Computed values

* the (21-31) twin boundary in hcp Ti: DFT (r2SCAN) (remark: may depend on the cell's size) minimum Ti-Ti distance 2.53 angstrom